{"formula": "CrO(PO₄)", "sg": "P4/n", "xc": "r2SCAN+U+rVV10", "energy of formation [eV per atom]": -2.07}